Simulation summary

Crystal & Symmetry & System & Functional & Remark & Result & experimental value \\
\hline
amorphous InGaZnO4 quenched at 3 K/ps & - & O atom (neighbours Ga at 1.91 Å (which has 5 O), Zn at 1.94 Å (3 O), In at 2.12 Å (5 O); 2.93 Å from the defect) at an O vacancy (charge +1; the missing O was bonded to 1 In, 1 Ga and 2 Zn; nearest metals Ga at 1.6 Å, In at 2.1 Å, Zn at 2.5 Å, Zn at 2.5 Å and Zn at 3.7 Å) & HSE06 on r2SCAN geometries & not checked against measurements; a learned potential made the glass; this form is never the stable one in HSE06 & one-third of the trace of the ¹⁷O hyperfine tensor -42.6 MHz; smallest-magnitude ¹⁷O A-tensor principal component -29.5 MHz; intermediate-magnitude principal value of the ¹⁷O hyperfine tensor -30.2 MHz; largest-magnitude ¹⁷O A-tensor principal component -68.1 MHz & - \\
AlIr & Pm-3m & slip by 1/2[11-1] on (112) & LDA on r2SCAN geometries & not checked against measurements; the energy rises all the way to the end & unstable stacking energy, atoms relaxed only perpendicular to the fault plane 1624 mJ/m² & - \\
Co at the Σ9 (221)[1-10] symmetric tilt grain boundary in fcc Rh & - & one solute atom per 0.87 nm² & RPBE & the same calculation in r2SCAN missed its lab check & E_seg,min (from a bulk Rh substitutional site, negative if bound) -0.11 eV & - \\
a-InGaZnO (In:Ga:Zn = 3:1:1) & - & interstitial H (charge 0; as H on metal; nearest metals Zn at 1.7 Å, Zn at 2.0 Å, In at 2.9 Å, In at 3.0 Å and In at 3.2 Å) & LAK on r2SCAN geometries & not checked against measurements; a learned potential made the glass; the structure isn't a minimum in HSE06; this form is never the stable one in HSE06 & root-mean-square width of the entire electron spin resonance spectrum arising from indium, gallium and hydrogen hyperfine interactions 20.1 mT; root-mean-square width of the entire electron spin resonance spectrum arising from indium, gallium and hydrogen hyperfine interactions (neglecting the nucleus that broadens it most) 11.2 mT; spin participation ratio (as a fraction of a cell of about 170 atoms) 0.036 & - \\
beta-Ga2O3 & C2/m & N on O's site, on the O site with 3 Ga neighbours at a mean 1.87 Å, net spin 1 μB at charge 0 and 0 μB at charge -1, in a metastable form at charge -1 & HISS & this method missed its lab check & trap level E_t − E_v (-/0) 3.70 eV; trap depth E_c − E_t (-/0) 1.69 eV & Ga2O3 (β, C2/m): defect level above the valence band 0.165 eV (film, for N, acceptor) \\
interstitial O in non-crystalline In-Ga oxide of metal ratio In:Ga = 1:5 & - & site where the 0 charge state forms a peroxide anion, each O coordinated to two Ga, at 1.99 and 2.07 Å for one O and 1.88 and 2.34 Å for the other & HSE06 & a learned potential made the glass; not checked against measurements, and a related check on crystals missed; one site in one model & trap level E_t − E_v (2-/0) 1.19 eV & - \\
anatase TiO2 & - & bismuth-on-titanium substitution, charge +1, atom: O with 2 Ti at 1.93 to 2.01 Å and 1 Bi at 2.05 Å, 2.0 Å from the defect & PBEsol ΔSCF on r2SCAN geometries & such values missed their lab check & binding-energy shift of the O 1s photoemission peak from its position in the defect-free material 0.34 eV & - \\
electron-induced heterolytic cleavage of gas-phase NS into the N cation and the S anion & - & - & ωB97M-V//ωB97X-D3(BJ) & not checked against measurements & E_th (thermochemical, 0 K) 17.28 eV & - \\
alpha-Ge & - & substitutional rhodium atom, at the measured lattice, charge -1, atom: Ge with 1 Rh at 2.34 Å and 3 Ge at 2.47 to 2.49 Å, 2.3 Å from the defect & r2SCAN ΔSCF & such values missed their lab check; one k-point can split like atoms by about 0.3 eV & binding-energy shift of the Ge 2p photoemission peak from its position in the defect-free material -0.40 eV; Ge 2p initial-state CLS vs. defect-free bulk -0.37 eV; ΔE_B(Ge 2p) due to final-state effects (vs. the pristine host) -0.03 eV & - \\
MgO & Fm-3m & vacancy of Mg next to interstitial H, charge -1, atom: Mg with 6 O at 1.99 to 2.11 Å, 4.2 Å from the defect & r2SCAN ΔSCF & such values missed their lab check, which had only other elements; the frozen core may make Mg's shifts 10 to 20% too large & binding-energy shift of the Mg 2p photoemission peak from its position in the defect-free material -0.67 eV; Mg 2p initial-state CLS vs. defect-free bulk -0.65 eV; ΔE_B(Mg 2p) due to final-state effects (vs. the pristine host) -0.02 eV & - \\
α-cristobalite SiO2(101) with 4.9 single silanols per nm² & - & reaction Ga-O-H* + Hf(NMe2)4 → Ga-O-Hf(NMe2)3* + HNMe2 (next cycle's ligand exchange; following O-H* + GaMe3 → O-GaMe2* + CH4 and then O-GaMe2* + H2O → O-GaMe(OH)* + CH4 and then O-GaMe(OH)* + H2O → O-Ga(OH)2* + CH4; the grafted Ga is bonded to one O and one OH of the surface), 1.63 nm² cell & r2SCAN+rVV10 & other bonds change too & TS distance between the H and N atoms that become bonded 1.52 Å; TS distance between the Hf and O atoms that become bonded 2.14 Å; d(O–H) at the TS (bond cleaved) 1.08 Å; d(Hf–N) at the TS (bond cleaved) 2.19 Å; lower bound on the imaginary frequency of the transition state 441 1/cm & - \\
reaction HfF4(NH3)(g) + e⁻ → HfF4(g) + NH3⁺(g) + 2e⁻ & - & - & r2SCAN-D4//ωB97X-D3(BJ) & not checked against measurements & E_th (thermochemical, 0 K) 10.94 eV & - \\
pristine Ru(0001) & - & reaction MoCl5 → MoCl4* + Cl* at a full inhibitor layer of butylphosphonic acid (bound by BuPO3H2 → PC4H10O3* + ½ H2; 5.7 per nm²), less one molecule per cell,, 1.57 nm² supercell, gas pressure 10 Pa & transition-state theory on optB88-vdW//r2SCAN+rVV10 & not checked against measurements; each molecule is taken to wait as the bound ion; from a constrained structure, not a true saddle; includes a rearrangement of the surface; other bonds change too; the adsorbed precursor is ionized, so this holds only at about one per cell; the inhibitors move aside, over an unknown barrier; the reference layer relaxed to a lower form; the top may be a constrained point on the way into the layer; with estimated vibrations & log k (base 10, k in s⁻¹) for the surface reaction from the adsorbed state at 400 °C -6.1 & - \\
α-Al2O3 & R-3c & bismuth-on-aluminum substitution, electrically neutral & HSE06 & - & separation between the bismuth atom and each of its 3 nearest oxygen atoms 2.13 Å; spring constant along the Bi–O axis for each of the 3 nearest O atoms 12.8 eV/Å²; d(Bi–O) for the 4th–6th nearest O atoms 2.33 Å; bond-stretching force constant k between Bi and its 4th through 6th closest O atoms 3.4 eV/Å² & - \\
Al(C2H5)2Br adsorbate on Al-terminated γ-TiAl (110) & - & - & detailed balance with unit sticking on optB88-vdW//rev-vdW-DF2 & the same calculation in rev-vdW-DF2 missed its lab check on binding energies; some starts fell apart, so it may be short-lived & base-10 logarithm of the desorption rate constant in s⁻¹ at 200 °C 2.6; base-10 logarithm of the desorption rate constant in s⁻¹ at 300 °C 5.3; base-10 logarithm of the desorption rate constant in s⁻¹ at 400 °C 7.1 & - \\
gaseous trichloro(propyl)silane (Si(nPr)Cl3) & - & Si atom (bonded to C and 3 Cl), molecule in vacuo & HSE06 ΔSCF on r2SCAN+rVV10 geometries & - & Si 2p3/2 binding energy (referenced to the vacuum level, calibrated to one measured line) 108.98 eV; Si 2p3/2 core-level shift with respect to Si bound to 4 H atoms in gaseous SiH4 1.88 eV & - \\